Simulation summary

orthorhombic Zn$_2$NiO$_4$ in Imma, orthorhombic, ε$_{biax}$ = -1.5% in the (010) plane | DFT-PBEsol (remark: doubtful: the average over energy may be far from the value at the Fermi level itself, and can even change the other way) | average DOS within approximately ±0.4 eV of the Fermi level: 0.377 states/eV per atom
Nb3CoBi in P21/m | DFT-PBEsol | lowest Γ-point phonon frequency excluding acoustic modes (imaginary reported as negative): 68.20 1/cm
tetragonal Sn$_4$PtNiFe$_2$V$_4$ in I$\bar{4}$, tetragonal | DFT-PBEsol | ΔH$_f$: -0.18 eV per atom
orthorhombic CdPb$_4$S$_5$ in Immm, orthorhombic, cell parameters taken from Pb$_4$CdSe$_5$ | DFT-HSE06 | theoretical E$_g$: 1.37 eV
TiZnGa2 in P4/mmm | HSE03 | elastic constant C$_{13}$: 60.93 GPa | elastic constant C$_{33}$: 222.6 GPa | elastic constant C$_{44}$: 65.02 GPa | ν$_{VRH}$: 0.231 | longitudinal wave speed c$_L$ in a polycrystal: 5.485 km s⁻¹ | aggregate shear-wave velocity V$_S$: 3.243 km s⁻¹
orthorhombic Ni$_6$TiHf$_3$ in Amm2, orthorhombic | DFT-r2SCAN | average DOS within approximately ±0.2 eV of the Fermi level: 0.563 states/eV per atom
orthorhombic Ga$_2$ZnSr in Cmcm, orthorhombic | vdW-DF-C09 | average DOS within approximately ±0.2 eV of the Fermi level: 0.336 states/eV per atom
tetragonal SnPb$_3$Se$_2$Te$_2$ in P4/mmm, tetragonal | DFT-r2SCAN | average volume per atom: 31.6 Å^3/atom